crystal; symmetry; functional; density [g/cm³]; energy above competing phases [meV/atom]; cohesive energy [eV/atom]; states at Fermi level [per eV per atom]
tetragonal Fe₅Al₃B₂; P4/mbm; r2SCAN; 5.90; 114; 4.81; 0.43